Computed values

At the RPBE//r2SCAN+rVV10 level, the reaction SiHCl(g) → SiHCl* (addition to dangling bonds; the Si atom bridges the two sites) at the two atoms of one dimer (bare Ge and bare Ge) on otherwise hydrogen-covered silicon (001)-(2×1) surface (2.36 nm² cell) (remark: not checked against measurements; one of the step's bonds has already formed) shows an adsorption energy before reaction (negative if bound) of -1.18 eV.
According to HSE06-D3(BJ)//r2SCAN+rVV10, the reaction O-H* + RuCp2 → O-Ru(C5H5)* + CpH (first ligand exchange) on hydroxylated monoclinic HfO2(-111), with 2.3 terminal OH and 2.3 bridging OH per nm² (1.31 nm² cell) (remark: not checked against measurements; the reference surface relaxed to a lower form) has an adsorption energy before reaction (negative if bound) of -0.96 eV, an E(separated products) − E(separated reactants) of 2.14 eV, an energy change from the separated reactants to the separated products, at the energetically preferred site found of 0.75 eV, a reaction energy from separated reactants to adsorbed products, before desorption of 0.63 eV and an E_des (product) of 1.51 eV.
According to RPBE//r2SCAN+rVV10, the etch step (*Si)SiHCl2 + HCl(g) → *SiH + SiHCl3(g) (HCl breaking the last Si-Si back bond) on hydrogen-terminated silicon (111) with one Si-H bond per top-layer atom (1.15 nm² cell) (remark: not checked against measurements) has a reactant adsorption energy (negative if bound) of 0.05 eV, a net energy change from isolated reactants to isolated products of -0.96 eV, a reaction energy from separated reactants to adsorbed products of -0.77 eV and an energy required to desorb the volatile reaction product of -0.19 eV.
According to HSE06-D3(BJ)//r2SCAN+rVV10, the reaction O-H* + MoO2Cl2 → O-MoO2Cl* + HCl (first ligand exchange) on hydroxylated rutile SnO2(110) with 4.7 terminal OH and 4.7 bridging OH per nm² (1.29 nm² cell) (remark: not checked against measurements; sensitive to the slab's thickness) has an adsorption energy before reaction (negative if bound) of -1.14 eV, an E(separated products) − E(separated reactants) of -0.39 eV, an energy change from the separated reactants to the separated products, at the energetically preferred site found of -0.50 eV, a reaction energy from separated reactants to adsorbed products, before desorption of -0.49 eV and an E_des (product) of 0.10 eV.
According to r2SCAN+rVV10, the reaction O-H* + SiMe3(NMe2) → O-SiMe2(NMe2)* + CH4 (first ligand exchange) on amorphous SiO2 surface bearing 4.1 OH groups per nm² (1.45 nm² cell) (remark: not checked against measurements; one patch of a glass that a learned potential made) has an adsorption energy before reaction (negative if bound) of -1.09 eV, an E(separated products) − E(separated reactants) of -1.85 eV, an energy change from the separated reactants to the separated products, at the energetically preferred site found of -2.19 eV, a reaction energy from separated reactants to adsorbed products, before desorption of -2.05 eV and an E_des (product) of 0.20 eV.
According to RPBE//r2SCAN+rVV10, the etch step *Ga + *OH + HF(g) → *Ga-F + H2O(g) (HF turning OH into H2O) on GaN(10-10), with one OH on each top Ga and one H on each top N (0.99 nm² cell) (remark: not checked against measurements) has a reactant adsorption energy (negative if bound) of -0.45 eV, a net energy change from isolated reactants to isolated products of -0.31 eV, a rxn energy (sep. reactants → sep. products, best site found) of -0.32 eV, a reaction energy from separated reactants to adsorbed products of -0.12 eV and an energy required to desorb the volatile reaction product of -0.19 eV.
According to r2SCAN+rVV10, the reaction N-SiH2I* + H → N-SiH2* + HI (ligand's removal by a hydrogen atom; following N-H* + SiH2I2 → N-SiH2I* + HI; the grafted Si is bonded to one NH of the surface) on β-Si3N4(0001) surface with 6.0 NH2/nm² and 6.0 NH/nm² (1.50 nm² cell) (remark: not checked against measurements; no other adsorption site was searched) has a reactant adsorption energy (negative if bound) of -0.17 eV.
At the r2SCAN+rVV10 level, the ligand transfer F* + AlCl3 → Cl* + AlFCl2, which hands Cl to a top Al atom (originally bonded to 5 F) on surface site with coordination number 5 on α-AlF3(01-12) (1.92 nm² cell) (remark: not checked against measurements) shows an adsorption energy before reaction (negative if bound) of -2.88 eV.
According to r2SCAN+rVV10, the reaction BH3(g) → BH2* + H* (dissociative adsorption) at the two atoms of one dimer (bare Si and bare Si) on clean Si(001)-2×1 with a single As atom immediately beneath the site (2.36 nm² cell) (remark: not checked against measurements) has an adsorption energy before reaction (negative if bound) of -2.05 eV and a reaction energy ΔE, separated reactants → product of -1.95 eV.
According to RPBE//r2SCAN+rVV10, the reaction AsH3(g) → AsH2* + H* (dissociative adsorption) at the two atoms of one dimer (bare As and bare As) on clean GaAs(001)-(2×4)β2 (the dimer is a top one, 2.55 nm² cell) (remark: not checked against measurements; the adsorbed state is at another site) has an adsorption energy before reaction (negative if bound) of -0.05 eV.
At the RPBE//r2SCAN+rVV10 level, the reaction OH* + MeSO3H → O3SMe* + H2O (surface group's replacement) on hydroxylated (0001) surface of α-Al2O3 with a bridging OH density of 15.3 nm⁻² (1.37 nm² cell) (remark: not checked against measurements) shows an adsorption energy before reaction (negative if bound) of -0.18 eV and an E(separated products) − E(separated reactants) of 0.08 eV.
According to r2SCAN+rVV10, the reaction O-AlEt2* + H2O → O-AlEt(OH)* + C2H6 (co-reactant's ligand exchange; following O-H* + AlEt3 → O-AlEt2* + C2H6; the grafted Al is bonded to one O and one OH of the surface) on amorphous InGaZnO4 surface bearing 6.9 OH groups per nm² (1.16 nm² cell) (remark: not checked against measurements; one patch of a glass that a learned potential made; the reference surface relaxed to a lower form) has an adsorption energy before reaction (negative if bound) of -0.82 eV, an E(separated products) − E(separated reactants) of -0.90 eV, an energy change from the separated reactants to the separated products, at the energetically preferred site found of -1.84 eV, a reaction energy from separated reactants to adsorbed products, before desorption of -1.11 eV and an E_des (product) of 0.21 eV.